Computed values

Task: estimate the GGA-PBEsol result for orthorhombic TaPtSi (#63).
Answer: lowest q = 0 optical phonon frequency ν_opt (minus sign if imaginary) 70.97 cm⁻¹